Simulation summary

## monoclinic AlPd₂ in #12
optB86b-vdW results
density of states within about 0.2 eV of the Fermi energy: 0.278 states/eV per atom

## monoclinic Rb₂S₄SrZn₂ in #12
DFT-LDA results
remark: doubtful: it includes the strain energy of another functional's geometry
formation energy: -1.35 eV per atom

## monoclinic C₃H₃BrN₂O₃ in #11, (001) in-plane biaxial strain of -0.5%
r2SCAN+D3(BJ) results
remark: doubtful
harmonic mean of the directional hole effective masses: 2.758 m0

## trigonal ordered Ga₀.₆₂₅Al₀.₃₇₅Te₀.₁₂₅Se₀.₈₇₅ in #156, (0001) in-plane biaxial strain of -1.5%
DFT-LDA results
electron effective mass m*: 0.53 m0

## Hf3In2 in R-3m
r²SCAN results
formation energy: -0.14 eV per atom

## rhombohedral CuLuO₂ in #166
vdW-DF-C09 results
B0: 132 GPa

## cubic ordered NiSi₀.₅Ge₀.₅ in #225, under an applied pressure of 4 GPa
GGA-PBEsol results
average volume per atom: 11.6 Å³ per atom

## rhombohedral Ba₂O₈SrTa₂ in #166, with the lattice vectors of Ba₂SrV₂O₈
GGA-PBEsol results
electron effective mass m*: 0.43 m0

## triclinic C₄H₅N₃O₅ in #2, (001) in-plane biaxial strain of +0.75%
r2SCAN+D4 results
calculated Eg (direct): 2.948 eV

## tetragonal Ag₄AlSc₅ in #123, (100) in-plane biaxial strain of +1.5%
DFT-LDA results
average volume per atom: 18.7 Å³ per atom

## tetragonal AgCuF₂S₂Sr₂ in #115
PET-MAD-S 1.6 (machine-learned potential) results
average volume per atom: 17.9 Å³ per atom

## trigonal Al₃Cu₂Ir in #164
r²SCAN results
mass density: 8.429 g/cm^3
avg. NN distance rNN: 2.562 Å
lattice parameter a: 4.200 Å
lattice parameter c: 5.162 Å
mean distance between the iridium site and the 8 closest atoms: 2.580 Å